crystal & system & functional & remark & minimum bond length from adsorbed-species molybdenum to surface silicon [Å] & minimum Mo(ads)-Mo(surf) bond distance [Å] & minimum bond length from adsorbed-species iodine to surface silicon [Å] & minimum bond length from adsorbed-species iodine to surface molybdenum [Å] & largest Mo-I bond length inside the adsorbate [Å] \\
\hline
MoI4 on Si-terminated Mo3Si(110) with 3.7 preadsorbed N(CH3)2 per nm² & lateral cell area: 1.35 nm² & rev-vdW-DF2 & the layer rearranges into a higher form than its reference, and a lower one may exist; the search may have missed a lower arrangement of the layer & 2.63 & 2.68 & 2.86 & 2.85 & 2.91 \\